[DFT-r2SCAN] WHfVC₃ (space group P3̄m1): density of states N(E) averaged over approximately EF ± 0.4 eV = 0.390 states/eV per atom
[DFT-PBEsol] Ga₄Zn₂InMgBa₂ (space group C222): cell volume per atom = 23.0 Å3/atom
[DFT-PBEsol] CaAgSi3 (space group I4mm): E_form = -0.24 eV atom⁻¹
[DFT-PBEsol] Cu7Ge (space group Fm-3m): electron-phonon resistivity at 300 K = 5.8 μΩ-cm
[DFT-r2SCAN] MAX-phase GaZr₂C: E_form = -0.87 eV atom⁻¹
[DFT-HSE06] SnGe4C (space group Imm2), at 3 GPa: theoretical band gap = 0.00 eV
[DD-PBE0] YNaSe₂ (space group P3̄m1), in the NaInSe₂ lattice: theoretical minimum direct energy gap = 3.425 eV
[DFT-PBEsol] In₂Pd₃Ni (space group P3̄m1) (remark: without LO-TO splitting): maximum zone-center phonon frequency (no LO-TO splitting) = 199 cm^-1